formula & system & theory & remark & log10 of the lowest-barrier hop rate per second, charge 0, O-O bond passing to another pair of O, at 100 °C & log10 of the lowest-barrier hop rate per second, charge 0, O-O bond passing to another pair of O, at 250 °C & log10 of the lowest-barrier hop rate per second, charge 0, O-O bond passing to another pair of O, at 400 °C \\
\hline
O interstitial defect in amorphous InGaZnO4, cooling rate = 3 K/ps & mean over sites & HSE06 (relaxed in HSE06) + transition-state theory with r2SCAN prefactors & a learned potential made the glass; not checked against measurements; it may sooner change its charge at most sites; a lower hop is often missed & -4.6 & 0.5 & 3.3 \\